Calculated properties

When oxygen vacancy in low-density amorphous InGaZnO4 (4.75 g/cm³) (168-atom sample no. 5, Fermi level at the conduction band minimum, against ½O2) is calculated with HSE06 (relaxed in HSE06) (remark: a learned potential made the glass; not checked against measurements), the lowest defect formation energy over all sites, charge state +2 is 3.14 eV and the lowest defect formation energy over all sites, charge state 0 is 2.58 eV.